Calculated properties

Within r2SCAN+U, orthorhombic AsFeNiO5 (Imma) is found to have a volume of 12 Å³ per atom.

Within r2SCAN+rVV10, tetragonal RbSTl (P4/nmm) is found to have a volume of 32 Å³ per atom.